- AgTeO3 (space group P21/m): EV93 average electron effective mass 4.06 mₑ
- Mg3Al2SiO8 (space group Cm): r2SCAN average electron effective mass 0.38 mₑ
- MgGaSbS (space group R3m): WC (remark: doubtful: it includes the strain energy of another functional's geometry) ΔE_f -0.68 eV per atom
- MgBAsO5 (space group P3121): MACE-MPA-0 (machine-learned potential) (remark: without LO-TO splitting) highest-frequency Γ mode without LO–TO splitting 1177 cm⁻¹
- MgZrPdAg (space group F-43m), keeping the MgZrPdZn lattice: PBEsol mean distance to the closest neighbouring atom 2.803 angstrom, mean Ag-site bond distance (CN = 8) 2.803 angstrom
- C7H7ClO4 (space group P-1), +3% biaxial strain in the (010) plane: rVV10 (remark: doubtful) m_h* (harmonic average over directions) 5.026 mₑ
- Rh2CoBi (space group I4/mmm), all spins aligned parallel: HSE06 magnetic moment per atom 0.59 μB per atom
- Ti2CuAl (space group Pmmm): optB88-vdW DOS near E_F (about ±0.2 eV) 0.886 states/eV per atom
- SbS (space group P-3m1): r²SCAN+D3(BJ) ΔE_f -0.24 eV per atom
- CsBrF6 (space group R-3m): PBEsol ΔE_f -1.62 eV per atom
- RuSi3O8 (space group Immm): SevenNet-l3i5 (machine-learned potential) lowest ω_opt(Γ) (< 0 if imaginary) 182.6 cm⁻¹
- Mo2CrMn (space group Fm-3m): PBEsol lowest ω_opt(Γ) (< 0 if imaginary) 141.7 cm⁻¹